First-principles data

Fe3Pt2Ni (#123), at the lattice parameters of Fe3Co2Ni by PBEsol -> ⟨d_NN⟩ 2.381 Å, mean Pt-site bond distance (CN = 14) 2.636 Å